Simulation summary

* Zr6CAs (R-3): GGA-PBEsol (remark: without LO-TO splitting) maximum zone-center phonon frequency (no LO-TO splitting) 626 cm^-1
* Ru2PdSi2 (P4/mbm): PET-OMat-S (machine-learned potential) enthalpy of formation -0.49 eV per atom
* FePtAl (P6₃/mmc): GGA-PBEsol elastic stiffness c13 91.51 GPa, elastic stiffness c33 312.7 GPa, elastic stiffness c44 13.01 GPa, largest local magnetic moment (spin contribution) 2.587 μB, ν (Hill average) 0.401
* CaNiN (P4/mmm): mTASK density of states within about 0.2 eV of the Fermi energy 0.433 states/eV per atom, mean Fermi speed 5.321 10⁵ m/s